First-principles data

HSE06 + SOC gives conduction electrons in hexagonal tungsten(VI) oxide (#191) a thermopower S with 1e+18 carriers/cm³ at 900 K of -646 μV/K, a thermopower S with 1e+19 carriers/cm³ at 900 K of -448 μV/K, a thermopower S with 1e+20 carriers/cm³ at 900 K of -252 μV/K and a thermopower S with 1e+21 carriers/cm³ at 900 K of -74 μV/K.

DFT (r2SCAN) predicts that B2 F10 H1 Pr1 (#11) (remark: without LO-TO splitting) has a highest optical phonon frequency at Γ of 3288 cm^-1.

DFT (r2SCAN) gives F7 K3 Zn2 (#139) (absolute temperature 300 K) a phonon thermal conductivity in the a direction inside one 100 nm grain of 2.1 W m⁻¹ K⁻¹, a lattice contribution to the thermal conductivity along b within one grain of size 100 nm of 2.1 W m⁻¹ K⁻¹ and an intragranular κ$_{lat}$ along the c axis (grain size 100 nm) of 1.1 W m⁻¹ K⁻¹.

DFT (r2SCAN) gives ScTaO4 (Pnc2) (at 600 K) a median phonon mean free path for heat conduction of 23 nm, a v$_{median}$ of heat-carrying phonons of 3.0 km/s and a median τ of heat-carrying phonons of 5.9 ps.

DFT (r2SCAN) gives Ge1 Mg4 Si1 (#166) (absolute temperature 300 K) an ω at 50% κ$_{ph}$ accumulation of 82 cm^-1 and an ω at 90% κ$_{ph}$ accumulation of 219 cm^-1.

r2SCAN + SOC gives keutschite (AgCu$_{2}$AsS$_{4}$) (remark: The undoped crystal's own electrons and holes change the coefficient by 10 μV/K or more up to 10¹⁹ per cm³ at 600 K and up to 10²⁰ at 900 K, and the second set's often at heavier doping and lower temperature too. Those values hang on the gap, and on giving electrons and holes the same relaxation time. r2SCAN usually makes a gap too narrow. HSE06 gives these bands a gap of 1.21 eV) an intrinsic charge-carrier density (n$_{i}$, 300 K) of 2.2e+15 per cm³, an intrinsic charge-carrier density (n$_{i}$, 600 K) of 7.9e+17 per cm³ and an intrinsic charge-carrier density (n$_{i}$, 900 K) of 1e+19 per cm³.

DFT (r2SCAN) predicts that La2Hf2O5S2 (I4/mmm) (remark: without LO-TO splitting) has a highest optical phonon frequency at Γ of 868 cm^-1.

r2SCAN+U predicts that Al1 Mn1 O5 P1 (#14) has a Mn phonon band center of 190 cm^-1, an Al phonon band center of 485 cm^-1, a P phonon band center of 653 cm^-1 and an O phonon band center of 515 cm^-1.